DFT results

| Crystal | Method | Shortest Sr-F bond in the coordination sphere of the central atom [Å] | Upper end of the range of central Sr to ligand F distances [Å] | Central Sr atomic charge from intrinsic atomic orbitals [e] | Bader charge of the central Sr atom [e] | M···M distance (M = central atom) [Å] |
|---|---|---|---|---|---|---|
| gaseous [SrF2]2 | PBE0-D3(BJ) | 2.140 | 2.437 | 1.89 | 1.71 | 3.230 |